Calculations on luzonite-type In0.25Ga0.75P (210) with r2SCAN yield a surface energy γ of 1.05 J m⁻².

Calculations on ordered ZnTe0.8S0.2 (Imm2) with r2SCAN yield a total magnetic moment per atom of 0.00 μ_B/atom.

With DD-r2SCANH with spin-orbit coupling, we obtain for B3 CaSe a computed E_g of 5.09 eV. In the lab, CaSe (NaCl type, Fm-3m) shows a band gap of 3.85 eV (single crystal, 2 K, indirect, X conduction band to Γ valence band).

With r2SCAN+rVV10, with independent particles, we obtain for Sc4SiTe3 (P2/c) an Im(ñ) of the film at 365 nm of 1.61 and a film refractive index at 365 nm of 2.84.

With r2SCAN+DMFT at 600 K with a fixed double counting, paramagnetic, from the conductivity under 0.5 eV, we obtain for Fe4Ni5 (P4/mmm) (double counting: fixed, bands: r2scan, kelvin: 600, wavelength: 5000) a plasma energy from the DMFT conductivity integrated up to 0.5 eV of 5.16 eV.

Calculations on SiTe (Cmc2_1) with Boltzmann equation in r2SCAN+rVV10 yield an off-diagonal share of the lattice thermal conductivity at 300 K from r2SCAN Boltzmann transport of 0.25 %, a ratio of the largest to the smallest principal lattice thermal conductivity at 300 K in r2SCAN with van der Waals interactions of 8.8, a lowest principal lattice thermal conductivity at 300 K from the phonon Boltzmann equation with r2SCAN force constants of 1.58 W m⁻¹ K⁻¹, a mean phonon Γ/ω (r2SCAN+vdW, 300 K) of 0.8 % and a Tr(κ_L)/3 at 300 K from DFT (r2SCAN) and the Boltzmann transport equation of 9.57 W m⁻¹ K⁻¹.

Calculations on Mn2FeCr3O8 (R-3m) (temperature: 300, mass of: Mn, mass: 75.0) with Boltzmann equation in r2SCAN+U, with Mn's mass set to 75 (remark: without scattering by spins) yield an orientation-averaged phonon thermal conductivity at 300 K from the Boltzmann transport equation using r²SCAN+U and a modified mass for one element of 24.72 W m⁻¹ K⁻¹, a largest principal value of the r2SCAN+U BTE lattice thermal conductivity tensor at 300 K after mass substitution on one element of 24.96 W m⁻¹ K⁻¹, a r2SCAN+U BTE phonon thermal conductivity κ_ph in the direction of poorest heat conduction at 300 K, with one element's atomic mass changed of 24.23 W m⁻¹ K⁻¹, a lattice thermal conductivity anisotropy ratio κ_max/κ_min at 300 K (BTE, r2SCAN+U, one element's mass changed) of 1.03, an average isotopically pure lattice thermal conductivity at 300 K (BTE, r2SCAN+U, atomic mass of one element modified) of 24.82 W m⁻¹ K⁻¹ and an a-axis lattice thermal conductivity at 300 K (BTE, r2SCAN+U, atomic mass of one element modified) of 24.96 W m⁻¹ K⁻¹.

Calculations on Ga2GeTe (I-42d) with HSE06+D3 (remark: without LO-TO splitting) yield a highest phonon wavenumber at q = 0 (without LO–TO splitting) of 308 1/cm.

With r2SCAN, we obtain for Pt2AlO6 (Pnnm) a mean atomic volume of 10.4 Å^3/atom.

Calculations on InAs2Se6 (C2/c) with r2SCAN+rVV10 yield a mean atomic volume of 30.6 Å^3/atom.

With r2SCAN, we obtain for Sc4TiN5 (I4/m) a bulk elastic modulus of 229 GPa.

With r2SCAN, we obtain for FeSb4 (C2/m) (NM calculation) a ρ of 7.18 g/cm^3, a cohesive energy of 2.85 eV atom⁻¹ and a DOS at E_F of 0.127 per eV per atom.

Calculations on Li3AuTl2 (Cm) (NM calculation) with r2SCAN yield a mean atomic volume of 19.2 Å^3/atom.

Calculations on Hf4ZrN5 (I4/m) with PBEsol yield a formation energy from the elements of -1.89 eV atom⁻¹.

Calculations on MgZn2Se3 (Cc) with r2SCANh yield an electronic part of the relative permittivity (ε_el) of 5.32, a lowest zone-center optical phonon frequency of 56 1/cm and a highest zone-centre vibrational frequency including the LO shift of 319 1/cm.

With the Bethe-Salpeter equation (on r2SCAN's bands, from G0W0's gap), we obtain for Ca4Nb6O19 (I23) a computed optical gap (first bright exciton, based on the G₀W₀ band gap) of 3.53 eV.

Calculations on the (221) surface of sinoite (Si2ON2) with PBEsol (remark: may be polar) yield a surface energy γ of 2.45 J m⁻².

Calculations on Fe2Co3Si (110) (Cmmm) with r2SCAN yield a surface energy γ of 2.67 J m⁻².

With r2SCAN+rVV10, we obtain for CsHgBi3 (Cmcm) a ρ of 8.72 g/cm^3, a decomposition energy ΔE_d (compound minus competing phases) of 42 meV/atom, a cohesive energy of 2.02 eV atom⁻¹ and a DOS at E_F of 0.47 per eV per atom.

Calculations on Sc2Mg2Hf (I4/mmm) with r2SCAN yield a mean atomic volume of 23.2 Å^3/atom.

With HSE06, we obtain for ordered MgSe0.2S0.8 (I4/m) a computed E_g of 3.56 eV.

Calculations on Ca2Zn7Ga (011) (Amm2) with r2SCAN yield a surface energy γ of 0.90 J m⁻².

Calculations on rock-salt ScN with r2SCAN yield a fraction of the positive contribution to thermal expansion canceled by modes with negative Grüneisen parameters at 300 K (r2SCAN) of 0.00 %, an α_V/3 at 300 K (r2SCAN, full QHA) of 8.2 ×10⁻⁶ K⁻¹ and a r2SCAN thermal pressure coefficient between 300 and 1000 K of 5.84 MPa/K. Experiment gives it a linear thermal expansion coefficient of 8.1 10⁻⁶/K (Debye-Scherrer X-ray diffraction).

Calculations on spinel Ni2GeO4 with Boltzmann equation in r2SCAN+U (remark: without scattering by spins) yield a r2SCAN+U Boltzmann-transport phonon thermal conductivity anisotropy factor (highest/lowest direction) at T = 300 K of 1.00, a κ_lat along the lowest-conductivity axis (T = 300 K, BTE, r²SCAN+U) of 37.15 W m⁻¹ K⁻¹, an average lattice thermal conductivity at 300 K from the Boltzmann transport equation with r2SCAN+U of 37.15 W m⁻¹ K⁻¹ and a r2SCAN+U direction-averaged lattice thermal conductivity κ_L for 50 nm grains at 300 K of 11.7 W m⁻¹ K⁻¹.